{"formula": "ordered BaIn0.5Al1.5", "sg": "Cm, no. 8", "xc": "PBEsol", "volume [Å³ per atom]": 27}
{"formula": "MgO", "sg": "Fm-3m", "case": "+1.5% uniaxial strain along [111], other dimensions held", "xc": "HLE17", "calculated band gap [eV]": 5.5, "measured": "unstrained MgO (Fm-3m): band gap 7.7 eV (approximate)"}